Simulation summary

At the DFT-r2SCAN level, BaTi2O5 [C2] (-3.6% biaxial strain in the (100) plane, other dimensions held) shows an effective mass of electrons of 0.89 m_0.

At the DFT-PBEsol level, RuCu [R-3m] shows a volume per atom of 13 Å^3/atom.